compound; method; remark; result
Re adatom on porous free-standing graphene lacking one six-atom ring, the 6 dangling-bond edge atoms each capped by one F; r2SCAN+rVV10; this method missed its lab check; "E_f of the penetration transition state (μ_Re = bulk Re) 8.26 eV; saddle-point energy for permeation through the sheet, relative to an adatom on the pristine sheet 0.46 eV"
single Re atom on S-deficient freestanding monolayer 1H-MoS2, two neighbouring S atoms removed from the top surface; r2SCAN+rVV10; "this method missed its lab check; a lower state that displaces an atom of the sheet isn't counted"; "ΔE at the most stable site vs. bulk Re 2.93 eV; energy at the most stable site relative to an adatom on the pristine sheet -3.34 eV"
Re single atom on defective free-standing 1H-TaS2 monolayer with one missing Ta atom; rev-vdW-DF2; "the same calculation in r2SCAN+rVV10 missed its lab check; the top is a crossing of two electronic states"; "E_f of the penetration transition state (μ_Re = bulk Re) 1.37 eV; saddle-point energy for permeation through the sheet, relative to an adatom on the pristine sheet -0.48 eV"
isolated Re atom on substrate-free 1T-SnS2 single layer with a cross-layer S vacancy pair on nearest-neighbour top and bottom sites; r2SCAN+rVV10; this method missed its lab check; "ΔE at the most stable site vs. bulk Re 1.57 eV; energy at the most stable site relative to an adatom on the pristine sheet -1.67 eV"
one Re atom on free-standing monolayer 1H-MoSe2 with one Mo vacancy; r2SCAN+rVV10; this method missed its lab check; "ΔE at the most stable site vs. bulk Re -4.19 eV; energy at the most stable site relative to an adatom on the pristine sheet -10.83 eV"
single Re atom on a freestanding h-BN monolayer with a tetravacancy made by removing one boron atom and its three nearest neighbours; r2SCAN+rVV10; this method missed its lab check; "ΔE at the most stable site vs. bulk Re 4.16 eV; energy at the most stable site relative to an adatom on the pristine sheet -3.58 eV"